Crystal	Symmetry	Method	R(450 nm) [%]	R(550 nm) [%]	R(633 nm) [%]	R(650 nm) [%]
Zr3RhAu2Zn3	P-62m	DFT-r2SCAN	51	54	51	50
monoclinic Au5Sn2Ge2	C2/m	DFT-r2SCAN	64	64	65	65
orthorhombic Ba3Pt4Sb4	Immm	r2SCAN+rVV10	39	43	51	52
hexagonal Be	P6_3/mmc	DFT-r2SCAN	48	48	49	49
tetragonal HfZr2AuN	P4/mmm	DFT-r2SCAN	55	53	51	50
hexagonal CaRh3SnSi	P-6m2	DFT-r2SCAN	49	63	65	64
tetragonal MgHfPt	P4/nmm	DFT-r2SCAN	49	63	64	62
tetragonal HfZr2Ru5B2	P4/mbm	DFT-r2SCAN	56	52	48	47
cubic Y2ZnGa	Fm-3m	DFT-r2SCAN	55	56	55	55
tetragonal ScPd6Cu	P4/mmm	DFT-r2SCAN	65	56	50	51
tetragonal Y5Ir4Pd	P4/mmm	DFT-r2SCAN	31	51	65	66
trigonal ScMgAu2Al2	P-3m1	DFT-r2SCAN	48	49	54	54
monoclinic Ca2Cu2Zn	C2/c	DFT-r2SCAN	63	74	73	73
PtSc6Se3S2	C2/m	DFT-r2SCAN	21	37	46	46
tetragonal Mg5Au4Zn4	I4/m	DFT-r2SCAN	79	79	79	79
BaCuSb	P63/mmc	r2SCAN+rVV10	35	47	49	49